* AuCs2Sb [Cmcm]: DFT (LDA) computed band-gap energy 0.89 eV
* AuV [P4/nmm]: PET-OMat-S (machine-learned potential) E_form -0.01 eV/atom
* MgTi2O4 [Fd-3m], -1% uniaxial strain along [001]: DFT-HSE06 (remark: without LO-TO splitting) maximum zone-center phonon frequency (no LO-TO splitting) 649 1/cm
* Cd4MgS3Te2 [I-4m2]: DFT-PBEsol Voigt–Reuss–Hill shear modulus 14.66 GPa, polycrystalline Young's modulus (Hill) 40.12 GPa, elastic stiffness coefficient c11 78.56 GPa, elastic stiffness coefficient c12 31.23 GPa, elastic stiffness coefficient c13 44.44 GPa
* PdFeZr2 [P4/mmm]: DFT-HSE06 (remark: doubtful) cell volume per atom 18.2 Å3/atom
* SnGe [C2/m]: r2SCAN+rVV10 mean density of states in a window of roughly ±0.2 eV centred on EF 0.013 states/eV per atom
* InGa3Ge4O14 [R-3m]: MACE-MPA-0 (machine-learned potential) K0 177 GPa
* Ca2Cu2SiGe [P-6m2]: PBEsol+U mean density of states in a window of roughly ±0.2 eV centred on EF 0.794 states/eV per atom